According to EAM (force field), Fe$_{3}$PtNi$_{2}$ (Cmmm) has a wavenumber of the lowest-lying optical phonon at the Brillouin zone centre (negative if imaginary) of 124.8 cm⁻¹.

At the PBEsol level, CsAuClF2 (C2/m) shows a wavenumber of the lowest-lying optical phonon at the Brillouin zone centre (negative if imaginary) of 27.58 cm⁻¹.

At the PET-OMat-S (machine-learned potential) level, Fe$_{5}$Co$_{6}$Si (Immm) shows a wavenumber of the lowest-lying optical phonon at the Brillouin zone centre (negative if imaginary) of 112.2 cm⁻¹.

At the PBEsol level, Ga$_{3}$AlP$_{3}$Sb (R3m) shows a wavenumber of the lowest-lying optical phonon at the Brillouin zone centre (negative if imaginary) of 45.26 cm⁻¹.

According to PET-OMAD-S (machine-learned potential), Sc$_{2}$TiNbGe$_{2}$ (P-4m2) has a wavenumber of the lowest-lying optical phonon at the Brillouin zone centre (negative if imaginary) of 118.9 cm⁻¹.

According to PBEsol, Y$_{5}$SbBi$_{4}$ (Immm) has a wavenumber of the lowest-lying optical phonon at the Brillouin zone centre (negative if imaginary) of 40.33 cm⁻¹.

According to PBEsol, Sc$_{4}$O$_{5}$ (I4/m) has a wavenumber of the lowest-lying optical phonon at the Brillouin zone centre (negative if imaginary) of 190.7 cm⁻¹.

At the PBEsol level, Sc$_{2}$SbSe (Pmmn) shows a wavenumber of the lowest-lying optical phonon at the Brillouin zone centre (negative if imaginary) of 76.79 cm⁻¹.

According to PET-OMat-S (machine-learned potential), Y5PtTe4 (I4/mmm) has a wavenumber of the lowest-lying optical phonon at the Brillouin zone centre (negative if imaginary) of 32.07 cm⁻¹.

According to PBEsol, Ba$_{2}$Pd$_{6}$AlSb (R-3m) has a wavenumber of the lowest-lying optical phonon at the Brillouin zone centre (negative if imaginary) of 12.76 cm⁻¹.

According to PBEsol, SrMg$_{2}$P$_{2}$O$_{8}$ (P-3) has a wavenumber of the lowest-lying optical phonon at the Brillouin zone centre (negative if imaginary) of 70.46 cm⁻¹.

At the PBEsol level, MoGaO$_{4}$ (I4$_{1}$md) shows a wavenumber of the lowest-lying optical phonon at the Brillouin zone centre (negative if imaginary) of 111.3 cm⁻¹.

According to PBEsol, WRu$_{5}$ (P-62m) has a wavenumber of the lowest-lying optical phonon at the Brillouin zone centre (negative if imaginary) of 144.2 cm⁻¹.

At the MACE-MPA-0 (machine-learned potential) level, Ti$_{2}$TaW$_{2}$Mo$_{4}$ (C2/m) shows a wavenumber of the lowest-lying optical phonon at the Brillouin zone centre (negative if imaginary) of 125.0 cm⁻¹.

According to PBEsol, Sc$_{2}$Cu$_{2}$Sn (P4/mbm) has a wavenumber of the lowest-lying optical phonon at the Brillouin zone centre (negative if imaginary) of 83.09 cm⁻¹.

At the r2SCAN level, Bi$_{3}$SbTe$_{2}$ (C2/c) (remark: doubtful: it relaxed to a cell whose proportions differ from the given one's by over 8%) shows a wavenumber of the lowest-lying optical phonon at the Brillouin zone centre (negative if imaginary) of 29.42 cm⁻¹.